{"compound": "gaseous C3H13O4Si4 (SMILES C[SiH]1O[SiH]O[SiH](C)O[SiH](C)O1)", "method": "ωB97M-V//ωB97X-D3(BJ)", "remark": "not checked against measurements", "EA_adiab [eV]": 1.71}
{"compound": "hydroxylated α-cristobalite SiO2(101) (single silanols, 4.9 OH/nm²)", "system": "reaction O-SiHCl2* + H → O-SiCl2* + H2 (hydrogen abstraction by a radical; following O-H* + SiHCl3 → O-SiHCl2* + HCl; the grafted Si is bonded to one O of the surface), 1.63 nm² cell", "method": "r²SCAN+rVV10", "highest occupied orbital energy E_HOMO of the reacted slab (vacuum level at zero, any gaseous product desorbed) [eV]": -6.33, "vacuum-referenced LUMO level of the slab after the step and desorption of any gaseous product [eV]": -3.74, "Δμ⊥ per cell after the step vs. the surface before it (positive outward, any gas product removed) [e Å]": -0.03}
{"compound": "gas-phase reaction Si(CH3)3(OCH3) + Si(NH2)(OSiH3)3 → Si(CH3)3(NH2) + Si(OCH3)(OSiH3)3", "system": "second reactant: a molecular model of an amino group on oxide; surface modeled: silicon oxynitride", "method": "CCSD(T)//ωB97X-D3(BJ)", "remark": "not checked against measurements", "enthalpy change from reactants to products at 298 K [kJ/mol]": 0.5}
{"compound": "one Al atom on a perfect, vacancy-free 1H-MoSe2 ML sheet (freestanding)", "system": "at the transition state for passing through", "method": "r²SCAN+rVV10", "deformation energy of the sheet [eV]": 5.33}
{"compound": "CH3NCH(ads) → CH3NC(ads) + H(ads) on the Mo(111) surface", "method": "harmonic transition-state theory on rev-vdW-DF2", "remark": "this method missed its lab check on barriers", "200 °C forward rate constant, log10(k/s⁻¹)": 10.4, "300 °C forward rate constant, log10(k/s⁻¹)": 10.8, "400 °C forward rate constant, log10(k/s⁻¹)": 11.1, "common logarithm of the rate constant of the back reaction in s⁻¹ per site, at 300 °C and unit coverages": 6.6}
{"compound": "amorphous phase of Si2N2O", "system": "reaction Si-O + HBr → Si-Br + H-O of one molecule with one Si-O bond, at one 1.63 Å bond picked as typical, with the attacked Si bonded to 2 O and 2 N, and the leaving O to 2 Si at an angle of 135° to the bond", "method": "PBE0-D3(BJ) on r²SCAN+rVV10 geometries", "remark": "a learned potential made the glass", "computed band gap at Γ of the host cell before the molecule is added [eV]": 5.38, "computed zone-centre energy gap of the cell before the neighbouring molecule reacts [eV]": 5.12, "computed Γ-point band gap of the product supercell [eV]": 5.40}
{"compound": "LiPdH (lithium palladium hydride)", "space_group": "P4/mmm, no. 123", "system": "r2SCAN structure", "method": "DFT-HSE06", "⟨vF⟩ [×10⁵ m/s]": 11.7}
{"compound": "amorphous In-Ga-Zn-O (In:Ga:Zn = 1:1:2)", "system": "O atom (bonded to 1 In, 1 Ga and 2 Zn; 3.41 Å from the defect) at interstitial H (charge -1; as a hydroxyl; nearest metals Zn at 2.6 Å, Zn at 2.6 Å, Ga at 2.6 Å, Ga at 2.6 Å and In at 2.9 Å)", "method": "HSE06 on r²SCAN geometries", "remark": "such values missed their lab check; a learned potential made the glass; metals trap two of the electrons, and in HSE06 such forms are almost never as stable as charge +1; includes a lasting rearrangement of the glass", "¹⁷O C_Q [MHz]": 3.96}
{"compound": "Ti(NMe2)4 adsorbed on Si(100)-(2×1), with one NH2 and one H on each dimer, and every NH2 on the same side of the row", "system": "coverage 0.85 per nm², intact", "method": "HSE06-D3//r²SCAN+rVV10", "remark": "not checked against measurements", "E_slab+ads − E_slab − E_ads,free [eV]": -0.74}
{"compound": "hydroxylated monoclinic HfO2(-111), with 2.3 terminal OH and 2.3 bridging OH per nm²", "system": "intact adsorbed PhSH, coverage 0.76 per nm²", "method": "r²SCAN on r²SCAN+rVV10 geometries", "adsorbate-induced vacuum level shift relative to the adsorbate-free surface [eV]": -0.20}
{"compound": "beta-Ga2O3", "system": "complex formed by a silicon atom occupying a gallium lattice site and interstitial hydrogen, charge 0, at a 4-fold site of Ga, C1 symmetry, local vibrational mode: the 2nd highest of 5", "method": "HSE06 at r²SCAN's lattice", "ω_harm [cm^-1]": 1623}
{"compound": "dissociation of adsorbed CH3C(CH2)(CH3)N into adsorbed CH3C(CH3)N and CH2 on the Si-terminated Mo3Si(110) surface", "method": "r²SCAN+rVV10//rev-vdW-DF2", "remark": "not checked against measurements", "reaction energy with each species adsorbed separately [eV]": 0.58}